compound; space group; case; method; remark; result
wurtzite aluminum nitride; -; Ni_{Al}, charge -2, spin 1/2, about Cs symmetry, nucleus: N with 4 Al at 1.88 to 1.90 Å, 3.18 Å from the atom with the most spin; DFT-HSE06; -; "isotropic ¹⁴N hyperfine coupling a 2.41 MHz; axial ¹⁴N hyperfine coupling b (A∥ = a + 2b) 0.49 MHz; quadrupole coupling eQVzz/h of ¹⁴N -0.08 MHz; net spin on the atom (in its Voronoi cell) 0.008 electrons; net s spin on the atom (in its PAW sphere) 0.001 electrons; net p spin on the atom (in its PAW sphere) 0.004 electrons"
β-silicon nitride; -; Pd_{Si}, charge 0, spin 1, about C1 symmetry, nucleus: N with 2 Si at 1.71 to 1.72 Å and 1 Pd at 1.88 Å, 1.88 Å from the atom with the most spin; DFT-HSE06; the ground state is unsure; "isotropic ¹⁴N hyperfine coupling a 8.15 MHz; axial ¹⁴N hyperfine coupling b (A∥ = a + 2b) 6.44 MHz; quadrupole coupling eQVzz/h of ¹⁴N 2.51 MHz; field-gradient asymmetry η 0.46; net spin on the atom (in its Voronoi cell) 0.312 electrons; net s spin on the atom (in its PAW sphere) 0.009 electrons"
h-boron nitride; -; (B_{N}–Mg_{B}) defect complex, at the measured lattice, charge 0, spin 1/2, about C1 symmetry, nucleus: N with 3 B at 1.41 to 1.46 Å, 2.67 Å from the atom with the most spin; PBEsol on HSE06 geometries; -; "isotropic ¹⁴N hyperfine coupling a 0.19 MHz; axial ¹⁴N hyperfine coupling b (A∥ = a + 2b) 1.73 MHz; quadrupole coupling eQVzz/h of ¹⁴N 0.72 MHz; net spin on the atom (in its Voronoi cell) 0.032 electrons"
wurtzite GaN; P63mc; B on Ga's site next to Mn on Ga's site, charge -1, spin 5/2, about C1 symmetry, nucleus: N with 3 Ga at 1.91 Å and 1 Mn at 2.08 Å, 2.08 Å from the atom with the most spin; DD-PBE0 on HSE06 geometries; -; "isotropic ¹⁴N hyperfine coupling a 1.62 MHz; axial ¹⁴N hyperfine coupling b (A∥ = a + 2b) 0.36 MHz; quadrupole coupling eQVzz/h of ¹⁴N -1.54 MHz; net spin on the atom (in its Voronoi cell) 0.071 electrons"
Si2N2O (disilicon dinitride oxide); Cmc21, orthorhombic; (B_{Si}–N_{O}) defect complex, charge +1, spin 1/2, about C1 symmetry, nucleus: N with 3 Si at 1.66 to 1.75 Å, 2.99 Å from the atom with the most spin; r2SCAN on HSE06 geometries; in a test radical the isotropic part was over 25% off the all-electron value; "isotropic ¹⁴N hyperfine coupling a 1.91 MHz; axial ¹⁴N hyperfine coupling b (A∥ = a + 2b) 1.07 MHz"
HfZrO4 (HZO); Pc, monoclinic; (Ga_{Hf}–N_{O}) defect complex, polar orthorhombic phase, Hf and Zr in alternate (001) planes, charge +3, spin 1/2, on the O site with 1 Hf and 2 Zr at a mean 2.11 Å, about C1 symmetry, nucleus: N with 2 O at 1.30 to 1.35 Å and 1 Ga at 1.93 Å, part of the defect and with the most spin; PBEsol on HSE06 geometries; -; "isotropic ¹⁴N hyperfine coupling a 29.3 MHz; axial ¹⁴N hyperfine coupling b (A∥ = a + 2b) 28.2 MHz; quadrupole coupling eQVzz/h of ¹⁴N 4.51 MHz; net spin on the atom (in its Voronoi cell) 0.476 electrons"
monoclinic hafnium oxide; -; (N_{O}–Y_{Hf}) defect complex, charge -1, spin 1/2, on the O site with 4 Hf at a mean 2.20 Å, about C1 symmetry, nucleus: N with 3 Hf at 2.15 to 2.22 Å and 1 Y at 2.45 Å, part of the defect and with the most spin; r2SCAN on HSE06 geometries; "this charge is never the stable one; in a test radical the isotropic part was over 25% off the all-electron value"; "isotropic ¹⁴N hyperfine coupling a 40.7 MHz; axial ¹⁴N hyperfine coupling b (A∥ = a + 2b) 36.1 MHz"
rock-salt magnesium oxide; -; (N_{O}–Na_{Mg}) defect complex, charge +1, spin 1/2, about Cs symmetry, nucleus: N with 1 O at 1.46 Å, 4 Mg at 1.96 to 2.38 Å and 1 Na at 2.70 Å, part of the defect and with the most spin; PBEsol on HSE06 geometries; this charge is never the stable one; "isotropic ¹⁴N hyperfine coupling a 14.8 MHz; axial ¹⁴N hyperfine coupling b (A∥ = a + 2b) 33.6 MHz; quadrupole coupling eQVzz/h of ¹⁴N -8.41 MHz; net spin on the atom (in its Voronoi cell) 0.651 electrons"
B4 zinc oxide; -; (Ag_{Zn}–N_{O}) defect complex, charge +1, spin 1/2, about Cs symmetry, nucleus: N with 1 O at 1.27 Å, 1 Zn at 1.99 Å and 1 Ag at 2.12 Å, part of the defect and with the most spin; DD-PBE0 on HSE06 geometries; "this charge is never the stable one; the ground state is unsure"; "isotropic ¹⁴N hyperfine coupling a 24.3 MHz; axial ¹⁴N hyperfine coupling b (A∥ = a + 2b) 30.9 MHz; quadrupole coupling eQVzz/h of ¹⁴N 2.30 MHz; net spin on the atom (in its Voronoi cell) 0.947 electrons"
θ-Al2O3; C2/m; N on O's site next to interstitial H, charge +1, spin 1/2, on the O site with 3 Al at a mean 1.79 Å, about C1 symmetry, nucleus: N with 3 Al at 1.82 to 1.91 Å, part of the defect and with the most spin; PBEsol on HSE06 geometries; this charge is never the stable one; "isotropic ¹⁴N hyperfine coupling a 18.7 MHz; axial ¹⁴N hyperfine coupling b (A∥ = a + 2b) 36.3 MHz; quadrupole coupling eQVzz/h of ¹⁴N 5.06 MHz; net spin on the atom (in its Voronoi cell) 0.777 electrons"
monoclinic zirconia; P21/c, monoclinic; (Cl_{O}–N_{O}) defect complex, charge -1, spin 1/2, on the O site with 4 Zr at a mean 2.21 Å and the O site with 3 Zr at a mean 2.09 Å, about C1 symmetry, nucleus: N with 4 Zr at 2.13 to 2.24 Å, part of the defect, 4.81 Å from the atom with the most spin; PBEsol on HSE06 geometries; -; "isotropic ¹⁴N hyperfine coupling a -0.09 MHz; axial ¹⁴N hyperfine coupling b (A∥ = a + 2b) -0.02 MHz; quadrupole coupling eQVzz/h of ¹⁴N -0.72 MHz; net spin on the atom (in its Voronoi cell) 0.000 electrons"
bixbyite In2O3; Ia-3; N on O's site next to a vacancy of In, charge +1, spin 1/2, on the In site with 6 O at a mean 2.19 Å, about C1 symmetry, nucleus: N with 2 O at 1.36 to 1.37 Å, part of the defect and with the most spin; PBEsol on HSE06 geometries; this charge is never the stable one; "isotropic ¹⁴N hyperfine coupling a 28.8 MHz; axial ¹⁴N hyperfine coupling b (A∥ = a + 2b) 34.5 MHz; quadrupole coupling eQVzz/h of ¹⁴N 4.61 MHz; net spin on the atom (in its Voronoi cell) 0.583 electrons"